Calculated properties

| formula | symmetry | system | functional | result |
|---|---|---|---|---|
| Mg2Pd5Ag3Au2 | Cm | - | MS-PBEl | density of states N(E) averaged over approximately E_F ± 0.4 eV 0.381 states/eV per atom |
| MoI₃ | Pmmn | Se_I (site 2 of 4), 1 in 24 | RS-DDH | theoretical largest eigenvalue gap in the neighborhood of the Fermi level 1.413 eV; theoretical energy of the lowest unoccupied state relative to the highest occupied state 1.413 eV; total magnetic moment per cell 1 μ_B |